Formula; Theory; Work of separation W_sep [J/m2]; Shortest film–substrate distance [angstrom]; Potential step due to the interface dipole [eV]
HgCdTe2 (001) (P-4m2) [zincblende (100)] on an Ag2SiS3 (001) (P21/c) substrate; r2SCAN+rVV10; 0.554; 2.81; -0.193